First-principles data

r2SCAN meta-GGA predicts that hexagonal zinc monosulfide (ZnS) (space group P6$_3$/mmc) has an energy relative to wurtzite of 337.5 meV per atom.
TPSS predicts that zinc blende cadmium monoxide (remark: doubtful: it includes the strain energy of another functional's geometry) has an energy relative to wurtzite of 14.18 meV per atom.
WC gives GaSb (space group Cmcm) (remark: doubtful: it includes the strain energy of another functional's geometry) an energy relative to wurtzite of 107.5 meV per atom.